{"compound": "SiH2 adsorption complex on OH-covered amorphous SiO2, with 4.1 OH groups/nm²", "system": "coverage 0.69 per nm², reacted: its Si on 1 O and 1 Si, inserted into a surface bond, and in the surface 1 Si-O bond opened", "method": "ωB97M-V//r2SCAN+rVV10", "remark": "the same calculation in r2SCAN+rVV10 missed its lab check; one small patch, and a learned potential made the glass; the surface is metastable, as it has a lower form; other products may be lower", "reactive chemisorption energy, gas-phase reference (negative = exothermic) [eV]": -2.88}
{"compound": "CO on H-terminated Si0.5Ge0.5(100)-(2×1), with one H per dimer atom", "system": "coverage 0.82 per nm², reacted: its C on 1 Ge and 1 Si, inserted into a surface bond, and in the surface 1 Ge-Si bond opened", "method": "rev-vdW-DF2//r2SCAN+rVV10", "remark": "not checked against measurements; one random arrangement of the alloy; other products may be lower", "reactive chemisorption energy, gas-phase reference (negative = exothermic) [eV]": -0.25}
{"compound": "HCOOH adsorbed on Si(100)-(2×1), with one OH and one H on each dimer, and every OH on the same side of the row", "system": "coverage 0.85 per nm², reacted: 1 of its O on 1 Si, its C on 1 Si, inserted into a surface bond, and in the surface 1 Si-Si bond opened", "method": "r2SCAN+rVV10", "remark": "not checked against measurements; other products may be lower", "reactive chemisorption energy, gas-phase reference (negative = exothermic) [eV]": -1.04}
{"compound": "SiMe2Cl2 adsorbed on bare α-Al2O3(0001)", "system": "coverage 0.73 per nm², reacted: split into SiC2H6Cl (on O) and Cl (on Al), 1 Si-Cl bond opened", "method": "HSE06-D3//r2SCAN+rVV10", "remark": "not checked against measurements; other products may be lower", "reactive chemisorption energy, gas-phase reference (negative = exothermic) [eV]": -2.34}